crystal; space group; system; functional; remark; result
amorphous HfO2 with 6.7 OH groups/nm²; -; "surface Hf atom (bonded to 6 O, and to I of the adsorbate; 3.1 Å below the adsorbate-free surface's top heavy atom) beside intact adsorbed TiI4, coverage = 0.84/nm2"; r2SCAN ΔSCF on r2SCAN+rVV10 geometries; "its lab check passed, but had no case like this; one small patch, and a learned potential made the glass; its calibration, in a metal, may not carry over; less sure for a transition metal in a compound"; Hf 4f7/2 core ionization energy (relative to the vacuum level of the surface with no adsorbate, calibrated using one experimental peak) 20.88 eV
shorted metal-ferroelectric-metal structure of Pca2_1 Hf0.5Zr0.5O2(001) with O-terminated RuO2(100) as top and bottom electrodes; -; 8 cation planes thick, ordered alloy, rutile RuO2 strained to fit the film, abrupt single-domain model, polarization counted from cubic fluorite, with 1/2 O added for each outermost cation at its top interface, polarized away from the top interface; PBEsol on r2SCAN+rVV10 geometries; "not checked against measurements; sensitive to spin; the film became distorted at an interface; sensitive to spin in the reference capacitor; the reference film became distorted at an interface"; top-interface CBO shift from the stoichiometric-interface value 0.36 eV
amorphous SiO2 with 4.1 OH/nm²; -; "band of the N-C stretch of CH2 bonded to C and N (mixed with the C-C stretch of CH3 bonded to C; 2 modes per cell) at the reacting site after the step O-H* + Hf(NEtMe)4 → O-Hf(NEtMe)3* + HNEtMe, simulation cell of 1.5 nm²"; r2SCAN+rVV10; "such values missed their lab check in r2SCAN+rVV10; one small patch, and a learned potential made the glass; the product may have lower forms"; "harmonic vibrational frequency of the band's lowest mode 875 cm^-1; ω_harm (highest mode of the band) 885 cm^-1"
β-Si3N4 (0001) surface without adsorbates; -; "surface Si atom (bonded to 3 N, and to O of the adsorbate; 0.3 Å below the adsorbate-free surface's top heavy atom) beside the adsorbed product of the step AlMe2(OiPr) → AlMe(OiPr)* + Me*, coverage = 0.67/nm2"; HSE06 ΔSCF on r2SCAN+rVV10 geometries; "its lab check passed, but had no case like this; the surface is metastable, as it has a lower form; the product may have lower forms"; "Si 2p3/2 core ionization energy (relative to the vacuum level of the surface with no adsorbate, calibrated using one experimental peak) 106.95 eV; Si 2p3/2 chemical shift referenced to the substrate's own Si 2p3/2 line 0.14 eV"
gallium(III) nitride (GaN); -; calcium substitutional on gallium adjacent to an iron substitutional on gallium (Ca_Ga–Fe_Ga), charge +1, spin 5/2, about Cs symmetry, nucleus: Ga with 4 N at 1.92 to 1.97 Å, 5.29 Å from the atom with the most spin; PBEsol on HSE06 geometries; "the ground state is unsure; not a gapped ground state in this method; the isotropic part lacks core polarization"; "gallium-69 contact hyperfine constant -10.7 MHz; dipolar hyperfine coupling T(⁶⁹Ga) (A∥ = A_iso + 2T) 0.59 MHz"
diamond (carbon); -; substitutional aluminum adjacent to substitutional tin (Al_C–Sn_C), charge-state-specific ground-state geometry; r2SCAN; -; "relaxation volume ΔV_rel of the 0 charge state 24.3 Å³; lowest (most negative or least positive) strain derivative of the formation energy among defect orientations, (001) biaxial tension, q = 0 -1274 meV/%; upper bound over defect orientations of the formation energy change per unit tensile biaxial strain in the (001) plane, defect charge 0 -1116 meV/%; strain derivative of the defect formation energy for uniaxial stress along [110] (tensile strain positive), charge state 0, minimum over defect orientations -655 meV/%; rate of change of the formation energy with uniaxial-stress tensile strain along [110], q = 0, highest value over orientations -447 meV/%"
the reaction COH* → OH* + C* on Si-terminated HfSi(210) (axes b < c < a); -; -; harmonic transition-state theory on RPBE//rev-vdW-DF2; -; "log10 k_fwd (s⁻¹) at 200 °C 7.1; log10 k_fwd (s⁻¹) at 300 °C 8.2; log10 k_fwd (s⁻¹) at 400 °C 9.0"
WF6 adsorbed on (112)-oriented, Si-terminated tetragonal WSi2 after prior adsorption of 6.4 Cl atoms/nm²; -; A = 1.24 nm²; rev-vdW-DF2; "this method missed its lab check on clean surfaces; the surface itself rearranges; the layer has a lower arrangement that the search missed; may include a further rebuilding of the surface; it binds differently on the clean surface"; change in adsorption energy relative to the clean surface (positive = weaker binding) 0.69 eV
O-deficient, Tm-doped monoclinic ZrO2 (P21/c), 6.25% of cation sites holding Tm and 1.56% of O sites empty for charge neutrality; -; zero external stress, random alloy modelled by one Zr30Tm2O63 SQS; r2SCAN+rVV10; -; "Bader charge of Tm (average) 2.19 e; Bader charge of Zr (average) 2.68 e; Bader charge of O (average) -1.34 e"
perovskite-type BaTiO3 with 2 Nd and 1 vacancy, both on the Ba sublattice, per 8 formula units; -; minimum-energy configuration among those sampled, fully optimized, P4mm symmetry, a ≤ b ≤ c in pseudocubic notation; PBEsol; "not checked against measurements; the cell is polar, so this may be a frozen ferroelectric's response; includes local shifts around the defects"; ionic polarisation (point-charge model, formal valences) 25.7 μC/cm²
amorphous mixed oxide of indium, gallium and zinc in the atomic proportions 3:1:1; -; "O atom (bonded to 1 In, 1 Ga and 2 Zn; 3.56 Å from the defect) at interstitial H (charge -1; as H on metal; nearest metals Zn at 1.6 Å, In at 2.3 Å, In at 2.6 Å, Zn at 3.7 Å and Ga at 3.7 Å)"; r2SCAN; "not checked against measurements; a learned potential made the glass; usually not the lowest form at this charge; includes a lasting rearrangement of the glass; without the cell's charged background, about 0.2 eV higher per unit of positive charge; with the core hole its sign may differ"; "initial-state contribution to the O 1s binding energy shift from the average over O atoms in the defect-free film 0.18 eV; initial-state oxygen 1s core-electron binding energy minus that of the same atom without the defect -0.13 eV"
the reaction SiH(CH3)3* → SiH(CH3)2* + CH3* on Ru(0001) precovered with 5.9 Cl per nm²; -; 1.02 nm² cell; rev-vdW-DF2; "this method missed its lab check on clean surfaces' barriers; the barrier may be too high, as the path starts above the reactants' lowest state; only an estimate, as no saddle converged; the clean surface's value is doubtful"; change in apparent activation energy relative to the clean surface, both measured from the gas phase -0.37 eV
rutile stannic oxide; P42/mnm; gallium substitutional on tin adjacent to an oxygen vacancy (Ga_Sn–V_O), charge +2, spin 1/2, about Cs symmetry, nucleus: O with 1 Ga at 1.96 Å and 2 Sn at 2.11 Å, 2.74 Å from the atom with the most spin, mean of 2 alike; HSE06; -; "isotropic ¹⁷O hyperfine constant A_iso -4.62 MHz; anisotropic ¹⁷O hyperfine coupling constant b (A∥ = a + 2b) -5.59 MHz; CQ(¹⁷O) 6.52 MHz; EFG asymmetry parameter η 0.31; ∫(ρ↑ − ρ↓) dV over the atom's Voronoi cell 0.029 electrons; site-projected net spin of s character (PAW sphere) 0.001 electrons"
adsorbate-free RuO2(110); -; ordered monolayer of the amine C4H11N (R-NH2 → RNH2*, R = butyl); optB88-vdW on rev-vdW-DF2 geometries; "this kind of calculation missed its lab check; r2SCAN+rVV10's magnetism here may be an artefact; at one density or more, without spin, though the layer may be magnetic"; surface density that minimises the energy per adsorbed molecule (2.55, 3.4 and 5.1 compared) 2.55 molecules/nm²
amorphous mixed oxide of indium, gallium and zinc in the atomic proportions 4:1:1; -; O atom (neighbours In at 2.12 Å (which has 6 O), In at 2.14 Å (5 O), In at 2.17 Å (6 O), In at 2.29 Å (6 O)), no defects, quench #5; r2SCAN; "not checked against measurements; a learned potential made the glass"; initial-state contribution to the O 1s binding energy shift from the average over O atoms in the defect-free film 0.16 eV
gas-phase protolysis Ti(CH3)2Cp2 + N2H4 → Ti(NH2NH)(CH3)Cp2 + CH4; -; -; ωB97M-V//ωB97X-D3(BJ); this method missed its lab check on transition metals' reaction enthalpies; "298 K reaction enthalpy -101.5 kJ/mol; reaction free energy ΔG at 100 °C and 1 bar -91.1 kJ/mol; reaction free energy ΔG at 200 °C and 1 bar -88.3 kJ/mol; reaction free energy ΔG at 300 °C and 1 bar -85.4 kJ/mol; reaction free energy ΔG at 400 °C and 1 bar -82.5 kJ/mol"